Crystal  Case  Functional  Remark  log10(sr) at 300 °C, with sr the reactive sticking coefficient without blocking by the layer
reaction Ru(PhEt)(chd)* → Ru(PhEt)* + chd* on Ru(10-15) precovered with 5.9 CO per nm²  1.69 nm² cell, PhEt: ethylbenzene, chd: 1,3-cyclohexadiene  harmonic transition-state theory on rev-vdW-DF2  this method missed its lab check on clean surfaces' barriers; the barrier may be far too high, as the path may not begin at the reactant's lowest pose; the barrier may be far too high, as the top wasn't joined to the reactant; no saddle, as the path falls straight to the products; may be too fast, as any rise to the separated fragments isn't counted  0.0